First-principles data

| Compound | System | Functional | Remark | Lowest of the three local vibrational mode (LVM) frequencies of Br in the frozen host [1/cm] | Intermediate of the three vibrational eigenfrequencies of the Br atom in a static host [1/cm] | Br vibrational frequency (frozen host, highest of three modes) [1/cm] |
|---|---|---|---|---|---|---|
| added bromine atom in amorphous Ru50Ta50 | in one cell, at the highest saddle of the easiest endless path, with nearby atoms Ru 2.33, Ta 2.39, Ta 2.50, Ru 2.61, Ru 2.71, Ta 2.74, Ta 2.77, Ta 2.85 Å away | r²SCAN | a learned potential made the glass; no mode is imaginary here, as the unstable one also moves the host | 67 | 190 | 313 |